FeCoB2 [Amm2], (100) plane strained biaxially by +2% by DFT-PBEsol → unit-cell edge length a 2.937 Å, cell length b 2.887 Å, c lattice constant 7.401 Å, crystal density 7.217 g/cm3, mean distance to the closest neighbouring atom 1.969 Å, shortest Co nearest-neighbour distance 2.113 Å
SrCa2Te3 [P-3m1] by MN15-L → harmonic mean of the directional hole effective masses 0.382 m_e, median ħω of optical transitions 5.237 eV
CuGa2PSe2 [I-4m2] by DFT (LDA) → lowest zone-center optical phonon frequency (negative if imaginary) 61.91 cm-1
CoPt2 [I4/mmm] by WC → magnetization M 0.86 Bohr magnetons per atom
VCrCo6 [P-6m2] by DFT-HSE06 → DOS within ~0.2 eV of EF 0.501 states/eV per atom
In4Ga2Sb3As3 [P-4m2] by GAM → bulk elastic modulus 37 GPa
Tl2SCl4Br2 [I4/mmm] by DFT (LDA) (remark: without LO-TO splitting) → highest optical phonon frequency at Γ 357 cm-1
BaP2O4H4 [Ccce], -1% strain applied along the [001] axis by evGW0@r2SCAN → calculated band-gap energy 8.03 eV